Simulation summary

| formula | case | functional | instantaneous E_k of Br in the surface-normal direction at 14.59 fs [eV] | instantaneous E_k of Br in the surface-normal direction at 27.07 fs [eV] | instantaneous E_k of Br in the surface-normal direction at 43.81 fs [eV] | instantaneous E_k of Br in the surface-normal direction at 61.81 fs [eV] | instantaneous E_k of Br in the surface-normal direction at 82.81 fs [eV] | instantaneous E_k of Br in the surface-normal direction at 106.81 fs [eV] |
|---|---|---|---|---|---|---|---|---|
| reconstructed m-HfO2(001) (initially bare) with 0.9 per nm² of O→2 Br substitutions | recoil ejection of Br from the surface, T = 0 K, cell area A = 1.06 nm², E_recoil = 6.328 eV, outward and ⊥ surface, Br bound to 3 substrate Hf atoms, height −0.69 Å relative to the topmost atom, single trajectory | r2SCAN molecular dynamics | 5.74 | 4.82 | 3.66 | 2.73 | 1.99 | 1.44 |